DFT results

GGA-PBE run on alpha-WO3 [P4/nmm, tetragonal], tantalum-on-tungsten substitution, -1% biaxial strain in the (001) plane, 1/8 doping (remark: doubtful: it includes the strain energy of another functional's geometry) finished: substitution energy E_sub = -0.39 eV
GGA-PBE run on Cd5STe4(11-20) surface [R3m, rhombohedral], 4.6 Å thick finished: CBM depth below vacuum = 3.56 eV
MACE-MPA-0 (machine-learned potential) run on Hf2CSi [Pmc21, orthorhombic] finished: E_f = -0.36 eV/atom
PET-OMat-S (machine-learned potential) run on YC2 [Immm, orthorhombic], titanium-on-yttrium substitution, +1% biaxial strain in the (100) plane, 1/8 doping finished: substitution energy E_sub = 2.03 eV